{"formula": "NO2", "sg": "R3m", "case": "start: HSE06", "xc": "derived from G₀W₀@HSE06", "G0W0 correction to the HSE06 band gap [eV]": 1.65}
{"formula": "K3Li2Be6F17", "sg": "R3", "xc": "HSE06", "calculated minimum direct band gap [eV]": 9.63}
{"formula": "spinel MnO2", "measured": "MnO2 (phase not stated): formation enthalpy = -514.6 kJ/mol (298 K)", "xc": "r2SCANh", "formation enthalpy [eV atom⁻¹]": -1.83}
{"formula": "Cr2N", "sg": "Pnnm", "xc": "PBE", "highest magnetic moment on any atom [μB]": 0.83, "saturation magnetization [T]": 0.00, "abs((N_↑ − N_↓)/(N_↑ + N_↓)) at EF [%]": 0.0, "energetic preference for ferromagnetism over the lowest-lying alternative ordering [meV per magnetic atom]": -8}
{"formula": "LiRhVO4", "sg": "Imma", "xc": "r2SCAN", "crystal density [g/cm^3]": 5.24, "atomization energy per atom [eV atom⁻¹]": 5.25}
{"formula": "Cs2MnCrS4", "sg": "C2", "xc": "r2SCAN", "net spin moment [μB/atom]": 0.38}
{"formula": "KLiZnSe2", "sg": "I-4m2", "xc": "r2SCAN+rVV10", "crystal density [g/cm^3]": 3.95, "energy above the convex hull of competing phases [meV/atom]": -32, "atomization energy per atom [eV atom⁻¹]": 3.17}
{"formula": "HgSb2O6", "sg": "P-31m", "xc": "r2SCAN", "net spin moment [μB/atom]": 0.00}
{"formula": "K2ClF", "sg": "R-3m", "xc": "DD-r2SCANH", "calculated E_gap [eV]": 9.10}
{"formula": "SrCdGe", "sg": "Pnma", "xc": "r2SCAN", "formation enthalpy [eV atom⁻¹]": -0.56}
{"formula": "LaCo2Ge2", "sg": "I4/mmm", "xc": "r2SCAN", "crystal density [g/cm^3]": 7.69, "energy above the convex hull of competing phases [meV/atom]": -19, "atomization energy per atom [eV atom⁻¹]": 4.76, "DOS(EF) [per eV per atom]": 0.61}
{"formula": "Y3CoAl3Si2", "sg": "P-62m", "xc": "r2SCAN", "crystal density [g/cm^3]": 4.55, "energy above the convex hull of competing phases [meV/atom]": -11, "atomization energy per atom [eV atom⁻¹]": 4.86, "DOS(EF) [per eV per atom]": 0.26}
{"formula": "Zr5Ta3C7", "sg": "Cm", "xc": "PBE", "formation enthalpy [eV atom⁻¹]": -0.78}
{"formula": "Bi2TeS2", "sg": "C2/m", "xc": "r2SCAN+D4", "net spin moment [μB/atom]": 0.00}
{"formula": "double perovskite Sr2MgReO6", "xc": "PBE", "crystal density [g/cm^3]": 6.36, "energy above the convex hull of competing phases [meV/atom]": -23, "atomization energy per atom [eV atom⁻¹]": 5.60, "DOS(EF) [per eV per atom]": 0.39}
{"formula": "Cs2HgSiF6", "sg": "Fm-3m", "xc": "r2SCAN, under hydrostatic pressure", "bulk modulus K under hydrostatic loading [GPa]": 22}
{"formula": "Ra3AgO4", "sg": "Pmmm", "xc": "r2SCAN", "formation enthalpy [eV atom⁻¹]": -2.05}
{"formula": "K2MnSe4", "sg": "I-42d", "xc": "r2SCAN", "mean atomic volume [Å^3/atom]": 32.0}
{"formula": "CsCrF6", "sg": "R3m", "xc": "r2SCAN+U", "crystal density [g/cm^3]": 2.75, "energy above the convex hull of competing phases [meV/atom]": 32}
{"formula": "Ba2Bi2NiO6", "sg": "Ccc2", "xc": "r2SCAN+U", "net spin moment [μB/atom]": 0.00}
{"formula": "Li2GeC3I4", "sg": "P-3m1", "xc": "r2SCAN+rVV10", "mean atomic volume [Å^3/atom]": 25.4}
{"formula": "Rb2InH2(BH4)", "sg": "P21/m", "xc": "DD-RSH-CAM with spin-orbit coupling", "calculated E_gap [eV]": 2.29}
{"formula": "zinc-blende CdTe", "sg": "F-43m", "measured": "band gap = 1.45 eV (bulk), band gap = 1.5 eV (bulk), density = 5.85 g/cm³ (polycrystal, hot-pressed)", "xc": "HSEsol", "calculated minimum direct band gap [eV]": 1.51, "calculated band gap including spin-orbit coupling [eV]": 1.21, "crystal density [g/cm^3]": 5.87, "energy above the convex hull of competing phases [meV/atom]": -317}
{"formula": "CuFe2O2F4", "sg": "P21/c", "xc": "r2SCAN", "crystal density [g/cm^3]": 4.72, "energy above the convex hull of competing phases [meV/atom]": 23, "atomization energy per atom [eV atom⁻¹]": 4.50}